DFT results

Task: estimate the SG4 result for Nb3Cu2Al4 (space group C2/m).
Answer: volume 15 Å³ per atom

Task: estimate the HSEsol result for a film with its surfaces parallel to the (100) planes of Tl2HSBr (~12 Å thick, indexed on the ordered crystal's axes, outermost Tl replaced by K).
Answer: computed smallest direct gap 2.814 eV

Q: What does N12 give for tetragonal CuAl2Se4 (space group I-42m)?
A: The density of states within about 0.4 eV of the Fermi level is 0.503 states/eV per atom.

Q: What does HSE give for a neutral Mg-on-Ga antisite in cubic MgGa12 (space group Im-3) (26-atom host supercell)?
A: The density of states within about 0.4 eV of the Fermi level is 0.302 states/eV per atom.

Q: What does r²SCAN give for Zn substituting for Cu in Ca3Cu2 (space group P4/mbm) (1 in 12)?
A: The density of states within about 0.4 eV of the Fermi level is 0.646 states/eV per atom.

Task: estimate the PET-OMat-S (machine-learned potential) result for a neutral Ga vacancy (site 3 of 8) in Ga8PAs6Sb (space group Pm) (32-atom cell, from the pure elements).
Answer: formation energy 2.8 eV

Q: What does r²SCAN give for the cubic TaMn2Ge (110) surface (space group Fm-3m) (film thickness 6.2 Å)?
A: The net magnetic moment is 1.4 μB per atom.

Q: What does HSE give for a neutral O vacancy (site 2 of 3) in SrHfV2O8 (space group P-1) (36-atom cell) (remark: doubtful: two programs disagree under PBEsol)?
A: The computed widest gap near the Fermi level is 2.522 eV, the net spin moment of the cell is 2 μB and the largest spin moment on one atom is 1.327 μB.